* CsCl-type TiRh: WC D(E) averaged from about 0.2 eV below to about 0.2 eV above E_F 1.384 states/eV per atom, Fermi velocity averaged over the Fermi surface 3.539 10⁵ m/s
* TiMoVN₃ in Imm2, orthorhombic, at 9 GPa: SCAN D(E) averaged from about 0.2 eV below to about 0.2 eV above E_F 0.593 states/eV per atom
* Ta₂TiCN₂ in Pm, monoclinic: r²SCAN D(E) averaged from about 0.2 eV below to about 0.2 eV above E_F 0.339 states/eV per atom
* zinc blende tantalum(IV) carbide: GGA-PBE D(E) averaged from about 0.2 eV below to about 0.2 eV above E_F 0.361 states/eV per atom, Fermi velocity averaged over the Fermi surface 6.927 10⁵ m/s, Hill-averaged shear modulus G_H 80.93 GPa, E_Hill 216.8 GPa, second-order elastic constant C11 324.4 GPa, second-order elastic constant C12 175.7 GPa [lab value: TaC (Fm-3m): shear modulus = 221 GPa, Young's modulus = 560 GPa]
* ScVBr6 in P-31m: r²SCAN D(E) averaged from about 0.2 eV below to about 0.2 eV above E_F 0.671 states/eV per atom, spin polarisation of the electronic states near the Fermi level 100 %, largest on-site spin moment 1.821 μ_B
* CuGaOTe in P3m1, trigonal: PBE+U D(E) averaged from about 0.2 eV below to about 0.2 eV above E_F 0.443 states/eV per atom, Fermi velocity averaged over the Fermi surface 4.640 10⁵ m/s
* SrPbRu₂O₆ in I4̄2m, tetragonal, +2.4% biaxial strain in the (100) plane, other dimensions held: GGA-PBE D(E) averaged from about 0.2 eV below to about 0.2 eV above E_F 0.467 states/eV per atom, spin polarisation of the electronic states near the Fermi level -36.45 %, largest on-site spin moment 1.337 μ_B, average in-plane stress (tensile positive) 8.002 GPa
* ordered SrIn₀.₈Al₀.₂ in P4/mmm, tetragonal, on the lattice of Sr5Cd4Al: GGA-PBEsol D(E) averaged from about 0.2 eV below to about 0.2 eV above E_F 0.551 states/eV per atom
* dyscrasite (Ag₃Sb) in Pmm2, orthorhombic, +0.5% biaxial strain in the (001) plane: SCAN D(E) averaged from about 0.2 eV below to about 0.2 eV above E_F 0.269 states/eV per atom
* ZrHfCN in Cm, monoclinic, +3% biaxial strain in the (010) plane, other dimensions held: GGA-PBEsol D(E) averaged from about 0.2 eV below to about 0.2 eV above E_F 0.263 states/eV per atom
* IrCoNiAl3 in P4mm: LDA (VWN) D(E) averaged from about 0.2 eV below to about 0.2 eV above E_F 0.540 states/eV per atom, spin polarisation of the electronic states near the Fermi level 3.93 %, largest on-site spin moment 0.157 μ_B
* rutile vanadium(IV) oxide in P4₂/mnm, tetragonal: GGA-PBEsol D(E) averaged from about 0.2 eV below to about 0.2 eV above E_F 0.502 states/eV per atom, spin polarisation of the electronic states near the Fermi level 82.17 %, Hill-averaged shear modulus G_H 119.4 GPa, E_Hill 308.8 GPa, second-order elastic constant C11 328.5 GPa, second-order elastic constant C12 243.2 GPa